- Bi2O2BrCl in Imma, Cd substituting for Bi (site 2 of 2), 1 in 8: LDA (remark: doubtful: it includes the strain energy of another functional's geometry) ΔE_sub 1.90 eV